Computed values

YPd3 (110) [Pm-3m] contact on ZnSiAs2 (101) [I-42d] by r2SCAN+rVV10 with HSE06 band edges (remark: this method failed a lab check: a barrier's change between two metals on one substrate) → n-SBH 1.05 eV, p-SBH 0.644 eV